Calculated properties

Sn₂LiAs₂ [R3̄m] was studied in r2SCAN meta-GGA, where its energy of formation equals -0.30 eV per atom.
Within r²SCAN+rVV10, Mn₅BaSb₄ [I4̄m2] is found to have a density of 5.66 g/cm³, an energy above competing phases of 56 meV/atom and a cohesive energy of 3.49 eV/atom.
Within r2SCAN meta-GGA, delafossite CuBO₂ is found to have a bulk modulus of 258 GPa.
Within r2SCAN meta-GGA, Al₂LiB₂ [R3̄m] is found to have a volume of 11.9 Å³ per atom.